CsCe₂(PO₄)₃ in R3̄c | r2SCAN | electrons per atom (filled shells, Cs 5p) 6.0 | band centre from the valence band top (filled shells, Cs 5p) -5.67 eV | electrons per atom (filled shells, Ce 5d) 1.4 | band centre from the valence band top (filled shells, Ce 5d) -3.49 eV | electrons per atom (filled shells, Ce 4f) 0.8 | band centre from the valence band top (filled shells, Ce 4f) -1.56 eV
Ca2MgTeO6 in C2/m | r2SCAN | elastic constant (C44) 69.3 GPa | elastic constant (C55) 79.1 GPa | elastic constant (C66) 50.7 GPa | elastic constant (C15) -15.2 GPa | elastic constant (C25) -2.4 GPa | elastic constant (C35) -20.3 GPa